{"compound": "tetragonal LiAcSb2Se", "space_group": "P4/nmm", "system": "wavelength: 1064, thickness: 10", "method": "DFT-PBEsol", "minimum ħω_p over polarizations [eV]": 1.44, "ratio of the second-largest to the largest principal plasma energy": 1, "reflectance at 1064 nm [%]": 70, "plasmonic figure of merit −ε′/ε″ at 1064 nm": 2.40, "L*": 80, "redness (a*)": -5}